r²SCAN-L gives Sr2Ni2As2N (C2/m, monoclinic) a density of states within about 0.2 eV of the Fermi level of 0.609 states/eV per atom.